DFT results

[r2SCAN+rVV10] SiPh(OMe)3 adsorbed on bare W(110), molecularly adsorbed at 0.67 per nm²: shortest adsorbate–surface C–W distance = 2.18 angstrom, shortest adsorbate–surface O–W distance = 2.25 angstrom, largest Δr(C–C) upon adsorption = 0.075 angstrom, largest change in Si-C bond length on adsorption = -0.052 angstrom, largest change in Si-O bond length on adsorption = 0.048 angstrom